DFT results

| Compound | Space group | Case | Theory | Remark | Result | measured |
|---|---|---|---|---|---|---|
| monoclinic TaNbSe₆ | Pm | - | rev-vdW-DF2 | - | formation enthalpy -0.66 eV per atom | - |
| monoclinic Li₂CrVO₄ | P2/m | - | r2SCAN+U | - | formation enthalpy -2.44 eV per atom | - |
| Sc3InN2 | P63/mmc | - | G0W0@r2SCAN | - | inelastic lifetime τ of 2 eV electrons in the G0W0 approximation 5.1 fs; G₀W₀ IMFP for 2 eV electrons 1.7 nm; G₀W₀ IMFP for 5 eV electrons 0.3 nm; quasihole lifetime at 2 eV from one-shot GW 4.6 fs; hot-hole inelastic mean free path λh at 2 eV from one-shot GW 2.2 nm | - |
| cubic NaSnS₂ | Fd3̄m | - | GGA-PBEsol | - | calculated density 3.98 g cm⁻³; formation energy ΔEcp relative to the most competing phases 70 meV per atom; density of states at the Fermi level 0.56 per eV per atom | - |
| orthorhombic LiNb₂O₄ | Pnnm | - | r²SCAN | - | calculated density 5.44 g cm⁻³; formation energy ΔEcp relative to the most competing phases 103 meV per atom; crystal binding energy relative to isolated atoms 6.27 eV per atom; density of states at the Fermi level 0.46 per eV per atom | - |
| rhombohedral SrBi₂O₄ | R3̄m | - | HSE06+D3 | - | theoretical Eg 3.17 eV | - |
| cubic IrPdIn₂ | Fm3̄m | - | r²SCAN | - | shear modulus 24 GPa; modulus of elasticity in tension 68 GPa | - |
| CaGa2O4 | P21/c | (110) surface | r²SCAN | - | surface energy γ 1.18 J m⁻² | - |
| tetragonal MgGa₂GeSb₄ | I4̄ | - | r2SCAN+rVV10 | - | net magnetization 0.00 μ_B/atom | - |
| CuGaSeS | I212121 | - | HSE | - | theoretical min. direct gap 1.74 eV | CuGaSeS (I-42d): optical gap = 1.92 eV (absorption) |
| cubic Sc₂C₃ | I4̄3d | - | r²SCAN | - | V/N 11.3 Å³/atom | - |
| hexagonal CoCu₃ | P6̄m2 | - | r²SCAN | - | formation enthalpy 0.08 eV per atom | - |
| cubic hafnium dodecaboride | Fm3̄m | - | r²SCAN | - | shear modulus 215 GPa; modulus of elasticity in tension 497 GPa | - |
| monoclinic TlGa₂I₃ | P2₁/m | - | r²SCAN | - | electronic dielectric permittivity εel (r2SCAN meta-GGA) 7.73 | - |
| Ga2Te3 | Imm2 | - | r2SCAN+rVV10 | - | formation enthalpy -0.37 eV per atom | Ga2Te3 (α, F-43m): formation enthalpy = -239 kJ/mol, or -0.495 eV/atom |
| monoclinic HfZr₇O₁₂S₄ | P2₁ | - | r²SCAN | - | V/N 12.6 Å³/atom | - |
| BaWO3 | Pm-3m | - | r2SCAN+rVV10 | - | calculated density 9.29 g cm⁻³; formation energy ΔEcp relative to the most competing phases 128 meV per atom; crystal binding energy relative to isolated atoms 6.49 eV per atom; density of states at the Fermi level 0.26 per eV per atom | - |
| Sc3ZnB5 | Cmcm | - | GGA-PBEsol | - | calculated density 4.32 g cm⁻³; formation energy ΔEcp relative to the most competing phases 45 meV per atom; density of states at the Fermi level 0.29 per eV per atom | - |
| Be2Al2O5 | C2221 | - | HSE | - | theoretical min. direct gap 8.11 eV | - |
| trigonal MgBeMn₂Ga₃AlMo₃O₁₆ | P3m1 | temperature: 300 | r²SCAN | without scattering by spins | lattice thermal conductivity along the most conductive direction at 300 K (BTE, r2SCAN) 12.14 W/(m K); Tr(κL)/3 of the isotopically pure material at 300 K (BTE, r2SCAN functional) 11.10 W/(m K); a-axis lattice thermal conductivity at 300 K (r2SCAN, phonon BTE) 12.14 W/(m K); lattice thermal cond. κ_latt ∥ b (T = 300 K, r2SCAN, Boltzmann eq.) 12.14 W/(m K); c-axis lattice thermal conductivity at 300 K from the Boltzmann transport equation with r2SCAN 8.65 W/(m K) | - |
| orthorhombic InAl₄N₅ | Cmc2₁ | (530)-oriented surface | r2SCAN+rVV10 | - | surface energy γ 2.43 J m⁻² | - |
| tetragonal Al₂TeS₄ | I4/m | - | r²SCAN | - | net magnetization 0.00 μ_B/atom | - |
| monoclinic FePO4 | P21/c | (010) surface | r2SCAN+U | - | surface energy γ 0.82 J m⁻² | - |
| monoclinic In₂TeSe₄ | C2/m | - | r2SCAN+rVV10 | - | net magnetization 0.00 μ_B/atom | - |